Simulation summary

Calculations on Si substituting for Ga (site 2 of 2) in InGa4Te7 (Pmn21) (1 in 8) with r2SCAN+rVV10 yield a substitution energy of 0.6 eV.
Calculations on BaZn2InSn (P4/nmm) with HISS yield an electronic DOS in a window of about ±0.2 eV centered on the Fermi energy of 0.275 states/eV per atom.
Calculations on the (001) surface of CoPTe (P213) (11.5 Å film) with DFT (r2SCAN) yield a calculated band-gap energy of 0.2 eV.
Calculations on a monoclinic Mg2ZnN2(100) slab (C2/m) (t_film = 9.3 Å) with hybrid DFT (HSE06) yield an electron affinity (EA) of 3.3 eV.
With rMS-RPBEl, we obtain for a neutral Zn-on-Ag antisite (11-fold site) in Ag6ZnSn2 (Immm) (27-atom cell) an electronic DOS in a window of about ±0.4 eV centered on the Fermi energy of 0.311 states/eV per atom.
Calculations on zinc at the cadmium position in tetragonal Cd2HgS2Te (I-4m2) (1 out of 10) with GW (G0W0 from HSE06) yield a calculated largest Eg near the Fermi energy of 0.993 eV and a calculated energy of the lowest unoccupied state relative to the highest occupied state of 0.993 eV.
Calculations on a rhombohedral Mg3Hf2(11-20) slab (R-3m) (t_film = 7.9 Å) with DFT (PBEsol) (remark: doubtful) yield an electronic DOS in a window of about ±0.2 eV centered on the Fermi energy of 0.895 states/eV per atom.
With hybrid DFT (HSE06), we obtain for rhombohedral BaPdGe2 (R-3m) an electronic DOS in a window of about ±0.2 eV centered on the Fermi energy of 0.302 states/eV per atom and a mean magnitude of the group velocity on the Fermi surface of 6.507 10⁵ m/s.
Calculations on iodine at the selenium position in a sheet of VSe2 (1 out of 24) with hybrid DFT (HSE06) yield a calculated largest Eg near the Fermi energy of 0.582 eV, a calculated energy of the lowest unoccupied state relative to the highest occupied state of 0.582 eV, a cell spin magnetic moment of 13 Bohr magnetons and a maximum atom-resolved spin moment of 1.491 Bohr magnetons.
Calculations on A15 V3Pt (Pm-3n) with vdW-DF-cx yield a formation energy of -0.4 eV/atom.
Calculations on tetragonal Ni5Pt3Si4 (I-42m) with PET-OMat-S (machine-learned potential) yield an elastic-constant Debye temperature TD of 303.5 K.
Calculations on orthorhombic Fe2CoNi5 (Cmmm) with hybrid DFT (HSE06) yield a calculated band-gap energy of 0.0 eV.
With DFT (PBEsol), we obtain for orthorhombic Ta2NbW3Mo6 (Immm) an elastic-constant Debye temperature TD of 394.8 K.
Calculations on magnesium at the lithium position in rhombohedral LiIrPb2O6 (R3) (1 out of 4) with DFT (r2SCAN) yield a lattice parameter along the a axis of 5.601 Å, a cell parameter along the c axis of 13.80 Å, a mean distance between the dopant and its 3 nearest neighbours of 2.085 Å and a change in cell volume per atom of -0.562 %.
With hybrid DFT (HSE06), we obtain for an orthorhombic Pb4Se3Te(100) slab (Imm2) (t_film = 9.3 Å) an electron affinity (EA) of 3.6 eV.
With r2SCAN+SOC, we obtain for a neutral zinc vacancy in tetragonal YZnGa2 (P4/mmm) (supercell size: 32 atoms) an electronic DOS in a window of about ±0.4 eV centered on the Fermi energy of 0.360 states/eV per atom.
Calculations on the (101) surface of Rb2PdBr4Cl2 (I4/mmm) (17.6 Å film) with hybrid DFT (HSE06) yield a specific surface energy of 0.1 J m⁻².
With N12-SX, we obtain for tetragonal CdS (P42/mnm) a calculated direct gap Eg,dir of 2.362 eV. Experiment gives CdS (wurtzite, P63mc) a band gap of 2.42 eV (at Γ).
With DFT-LDA, we obtain for a two-dimensional crystal of monoclinic Hf2SSe3 (P21/m) (1 layer thick) (remark: doubtful: it includes the strain energy of another functional's geometry) a formation energy of -1.4 eV/atom.
With DFT (r2SCAN), we obtain for a neutral La vacancy (site 2 of 2) in La2ScZrAs4 (P2/m) (32-atom cell) an electronic DOS in a window of about ±0.4 eV centered on the Fermi energy of 0.177 states/eV per atom.
Calculations on the (101) surface of Pt3Ga (I4/mcm) (9.0 Å film) with DFT (r2SCAN) yield a work function Φ of 5.2 eV.
Calculations on a tetragonal NbIr5Ga4(110) slab (P4/mmm) (t_film = 6.2 Å) with DFT (r2SCAN) (remark: doubtful) yield an electronic DOS in a window of about ±0.2 eV centered on the Fermi energy of 0.651 states/eV per atom.
Calculations on a sheet of Ga2SeS (Cm) (2 layers) with vdW-DF-cx yield a calculated band-gap energy of 1.9 eV.
Calculations on the (110) surface of ScNbO4 (C2/m) (11.1 Å film) with MS-B86bl yield a valence band maximum below the vacuum level of 6.8 eV.
Calculations on a tetragonal CrCo5Ga4(110) slab (P4/mmm) (t_film = 8.0 Å) with hybrid DFT (HSE06) (remark: doubtful) yield a work function Φ of 4.3 eV.
Calculations on a neutral Zn-on-Sc antisite in MgScCuZn (F-43m) (32-atom cell) with DFT (r2SCAN) yield an electronic DOS in a window of about ±0.4 eV centered on the Fermi energy of 0.501 states/eV per atom.
Calculations on a neutral tungsten vacancy (site 1 of 2) in orthorhombic W2Ru5Co (Amm2) (supercell size: 32 atoms) with DFT (r2SCAN) yield an electronic DOS in a window of about ±0.4 eV centered on the Fermi energy of 0.898 states/eV per atom.
With r2SCAN+D3(BJ), we obtain for trigonal MgYAu2Zn2 (P-3m1) a formation energy of -0.6 eV/atom.
With DFT (PBEsol), we obtain for Ca4Al6O13 (I-43m) a lattice parameter along the a axis of 8.785 Å. As measured, Ca4Al6O13 (I-43m) has a = 8.86 Å (sodalite type, single crystal, X-ray diffraction).
Calculations on orthorhombic VZnPt7 (Imm2) with DFT (r2SCAN) yield a Pt–neighbour distance averaged over the 12 closest atoms of 2.763 Å.
Calculations on cubic Cu3CaYS4 (P-43m) with DFT (PBEsol) yield an atomic volume of 22 A^3/atom.
With hybrid DFT (HSE06), we obtain for a rhombohedral AgInSe2(11-20) slab (R3m) (t_film = 6.5 Å) a calculated band-gap energy of 1.6 eV. Measurements on bulk AgInSe2 (chalcopyrite, I-42d) find a band gap of 1.2 eV (direct).